First-principles data

Within DFT (r2SCAN), a (21-31)-oriented surface of MoN3V2 (space group No. 189) is found to have a surface energy of 2.95 J/m².

Within r²SCAN with the gap of HSE06, with independent particles, Ca4MgSr5Te10 (space group No. 166) (gap: HSE06) is found to have a thickness for an optical density of 3 at 193 nm of 52 nm, a film's refractive index n at 193 nm of 2.02 and a film's extinction coefficient k at 193 nm of 2.04.